DFT results

formula, symmetry, functional, ΔHf [eV atom⁻¹]
CuTaS3, "Pnma, #62", HSE06+D3, -0.85